According to DFT-PBEsol, ordered Ga0.5Al0.5P0.75Sb0.25 (No. 160) (shear strain of +6.75% between the [0001] and [1-100] directions) (remark: doubtful: the gap is so narrow that the bands may be crossed or inverted) has a computed smallest direct gap of 0.119 eV.